Calculated properties

r²SCAN+rVV10 predicts that the reaction AsH2C(CH3)3(g) → AsHC(CH3)3* + H* (dissociative adsorption; AsHC(CH3)3 goes to the In atom and H to the Sb atom) at two bonded surface atoms (bare In and bare Sb) on clean InSb(110) (1.80 nm² cell) has a transition-state interatomic distance of the As–In bond made in the reaction of 2.67 Å, a transition-state interatomic distance of the H–Sb bond made in the reaction of 1.90 Å, a TS bond length of the As–H bond that is cleaved of 1.97 Å and a lower-bound estimate of the transition structure's imaginary frequency of 538 cm-1.